DFT results

1. C-face 3C-SiC(111) with 1/3 ML each of CN, F and P under −0.7% strain: GGA-PBEsol grafting energy 0.582 eV per site
2. Si(111) terminated with 2/3 H and 1/3 Cl under +0.5% strain: VASP (PBE) grafting energy -0.220 eV per site, electron affinity 4.64 eV